Computed values

Within PET-OMAD-S (machine-learned potential), the (110) surface of ScHfZn2 (Fm-3m) (6.9 Å film) is found to have a surface energy of 1.59 J m-2.